Computed values

Crystal, Case, Theory, Remark, Result
"interstitial C near SiO₂ on the (0001)/(000-1) faces of 4H-SiC, model 3", "3.6 Å into the 4H-SiC from interface 2, the C face, (000-1), of 4H-SiC against SiO2, bonded to 1 C + 3 Si at charge +2, bonded to 1 C + 3 Si at charge -2", HISS, one site in one model; the same calculation in HSE06 missed its lab check, effective correlation energy U for defect charge q = +1 0.85 eV
an As vacancy near the interface of Al2O3 on As-terminated In0.5Ga0.5As(001), "3.8 Å into the In0.5Ga0.5As from interface 1, the upper As-terminated (001) face of In0.5Ga0.5As against Al2O3, at a site bonded to 2 Ga + 2 In", TASK, one site in one model; includes a wider rearrangement of the stack; not converged with the cell's size; the same calculation in HSE06 missed its lab check, effective correlation energy U for defect charge q = 0 -0.04 eV; effective correlation energy U for defect charge q = -1 0.08 eV
missing O atom near the interface of noncrystalline Al₂O₃ with the β-Ga₂O₃(2̄01) surface, "6.0 Å into β-Ga₂O₃ from interface 1, site bonded to 4 Ga", r²SCAN, one site in one model; the same calculation in HSE06 missed its lab check, effective correlation energy U for defect charge q = +1 -0.61 eV